crystal & system & method & remark & dTS(Sc-C), breaking bond [Å] & magnitude of the imaginary frequency at the transition state in the rigid-slab approximation [1/cm] & net Bader charge of the adsorbate at the transition state [e] & zero-point energy correction to the forward activation energy [eV] \\
\hline
the reaction ScCp2Cl* → ScCpCl* + (Cp)* on Al/Sc-terminated Al3Sc(111) precovered with 10.3 H per nm² & 2.03 nm² cell & rev-vdW-DF2 & DFT didn't follow the whole path & 3.17 & 62 & -0.13 & -0.06 \\